| crystal | system | functional | remark | result |
|---|---|---|---|---|
| neutral Si atom interacting with a neutral Tc atom in vacuum | lowest electronic state found, classical scattering, repulsive part of the potential, vs. center-of-mass energy | scalar-relativistic ωB97M-V | not checked against measurements | elastic momentum-transfer cross section Q$_m$ at 100 eV 3.67 Å²; elastic momentum-transfer cross section Q$_m$ at 300 eV 2.24 Å²; elastic momentum-transfer cross section Q$_m$ at 1000 eV 1.11 Å²; elastic momentum-transfer cross section Q$_m$ at 3000 eV 0.532 Å² |
| the reaction CuO(dmap)* → Cu(dmap)* + O* on Cu(111) | dmap: 1-dimethylamino-2-propoxide | r2SCAN+rVV10//rev-vdW-DF2 | the same calculation in rev-vdW-DF2 missed its lab check; the saddle has no imaginary mode on a rigid slab | intrinsic activation energy of the surface step, from the adsorbed reactant 0.31 eV |
| alpha-Al$_2$O$_3$ | complex of Ge incorporated on the Al sublattice and H in an interstitial position (Ge$_{\mathrm{Al}}$–H$_{\mathrm{i}}$), charge 0, C3 symmetry, local vibrational mode: the 2nd highest of 2, a bend or wag of H across its bond to Ge, 2-fold degenerate | HSE06 at r2SCAN's lattice | - | harmonic vibrational frequency 1246 1/cm |
| Hf(OtBu)4 adsorbed on bare W(110) | molecular adsorption, coverage 0.67 nm⁻² | r2SCAN+rVV10 | - | closest bonding distance of adsorbate Hf to surface W 2.77 Å; closest bonding distance of adsorbate H to surface W 2.14 Å; closest bonding distance of adsorbate O to surface W 2.11 Å; largest change in d(Hf–O) from the free to the adsorbed molecule 0.281 Å; largest change in d(C–O) from the free to the adsorbed molecule 0.044 Å; largest change in d(C–H) from the free to the adsorbed molecule 0.026 Å |
| an interstitial O2 molecule in amorphous In-Zn oxide (In:Zn = 2:1) | at a site beside a void where it rests at charge 0 as a triplet O2 molecule, with O bonded to no metal, and O bonded to In at 2.56 Å | DD-PBE0 | a learned potential made the glass; not checked against measurements, and a related check on crystals missed; one site in one model | transition level ε(0/-2) measured down from the CBM 0.61 eV; transition level ε(0/-1) measured down from the CBM 0.46 eV; transition level ε(-1/-2) measured down from the CBM 0.75 eV |
| wurtzite GaN doped with 37.5% Sc on the cation sites | stress-free, Ga$_{30}$Sc$_{18}$N$_{48}$ SQS supercell, one configuration | r²SCAN | the same calculation in HSE06 missed its lab check | theoretical band gap (counting any defect levels) 3.0 eV |
| bare monoclinic HfO2(-111) | band of the antisymmetric deformation of CH3 bonded to N (mixed with the umbrella of CH3 bonded to N; the higher in wavenumber of 2 such; 2 modes per cell) at the reacting site after the step SiMe3(NMe2) → SiMe3* + NMe2*, 1.3 nm² cell | GGA-PBEsol | not checked against measurements; the product may have lower forms; rough, from few k-points | in-plane infrared intensity I$_x$ + I$_y$ per cell 13 km/mol |
| cyclo[CCHCHCHCH] adsorbed on Si-terminated C54-TiSi2(111) precovered with 2.2 Ti(Cp) per nm² | 1.82 nm² surface supercell | rev-vdW-DF2 | this method missed its lab check on clean surfaces; the surface itself rearranges; the clean surface's cell may differ in width | weakening of adsorption relative to the clean surface (positive if weaker) 0.73 eV |
| gaseous ethylmethylamine (HNEtMe) | C atom (bonded to 3 H and C), molecule in vacuo | r2SCAN on r2SCAN+rVV10 geometries | - | Bader effective charge of carbon in the ground state 0.05 e; Bader charge on core-ionised C, counting the hole's positive charge -1.08 e |
| antiparallel bilayer PtS$_2$ with AbC AcB stacking | biaxially strained by +2%, stacking written from the bottom layer up, anion sites capitalized | HSE06 on r2SCAN+rVV10 geometries | not checked against measurements | atom-averaged electrostatic potential of the upper layer minus that of the lower layer 92.2 mV |
| O-transfer step from adsorbed CHCHO to the Rh(211) surface, CHCHO* → C$_2$H$_2$* + O* | - | harmonic transition-state theory on r2SCAN+rVV10//rev-vdW-DF2 | the same calculation in rev-vdW-DF2 missed its lab check on barriers; the slab's lower magnetic state isn't used | 200 °C forward rate constant, log10(k/s⁻¹) 6.7; 300 °C forward rate constant, log10(k/s⁻¹) 7.7; 400 °C forward rate constant, log10(k/s⁻¹) 8.4; log10 of the reverse rate constant in s⁻¹ at 300 °C, per site at unit coverages 1.9 |
| ring-opening reaction of cyclo[C(CC)CCCCHCH]* to adsorbed CCHCHC(CC)CC over Ru(10$\bar{1}$1) | - | RPBE//rev-vdW-DF2 | not checked against measurements | reaction energy with each species adsorbed separately -0.79 eV |